Computed values

crystal & functional & remark & reaction energy (each species adsorbed separately) [eV] \\
\hline
dissociation of adsorbed CHOH into adsorbed HCO and H on Si/Ti-terminated C54 TiSi$_{2}$(131) (a < b < c setting) & optB88-vdW//rev-vdW-DF2 & not checked against measurements & -0.81 \\